First-principles data

a-InGaZnO4 model prepared by cooling at 3 K/ps, Zn atom (with a share of the trapped electrons; neighbours O at 1.98, 1.99 and 2.05 Å; nearest metal Ga at 2.51 Å; 1.45 Å from the defect) at an O vacancy (charge 0; the missing O was bonded to 2 Ga and 1 Zn; nearest metals Ga at 1.4 Å, Zn at 1.4 Å, Ga at 2.1 Å, Zn at 3.5 Å and Zn at 3.6 Å) by HSE06 ΔSCF on r2SCAN geometries (remark: not checked against measurements; a learned potential made the glass) → ΔEB(Zn 2p) with respect to the pristine-film Zn average -0.51 eV
OH-covered amorphous SiO2 (4.1 nm⁻²), etch step (*O)3SiF + HF(g) → (*O)2SiF2 + *OH (HF breaking the Si-O back bond), initial bond lengths at one Si site: Si–F 1.58 Å, Si–O 1.60, 1.61, 1.63 Å, cell area 1.45 nm² by r2SCAN+rVV10 (remark: one patch of a glass that a learned potential made; one site of one small amorphous model; the reference surface relaxed to a lower form; the surface is metastable, as it has a lower form) → q_Bader(O, reacting atom) at the TS -1.59 e, q_Bader(Si, reacting atom) at the TS 3.36 e, q_Bader(F, reacting atom) at the TS -0.79 e, q_Bader(H, reacting atom) at the TS 0.69 e